DFT results

HISS predicts that near-interfacial O_i defect in an a-SiO2/a-InGaZnO4 stack (1.6 Å into the amorphous SiO2 from interface 2, bonded to 2 O at charge +2, bonded to 2 Si at charge -2) (remark: one site in one model; shallow levels aren't counted; the defect moves or rebonds away from this site; its depth differs with its charge) has a stable charge state at the a-InGaZnO4 VBM of 1 e and a stable defect charge for the Fermi level at the bottom of the conduction band of amorphous InGaZnO4 of -2 e.
TASK gives a Ga vacancy near the amorphous Al2O3/amorphous InGaZnO4 interface (0.4 Å into the amorphous InGaZnO4 from interface 1) (remark: one site in one model; shallow levels aren't counted; includes a wider rearrangement of the stack) a stable charge state at the a-InGaZnO4 VBM of 1 e and a stable defect charge for the Fermi level at the bottom of the conduction band of amorphous InGaZnO4 of -3 e.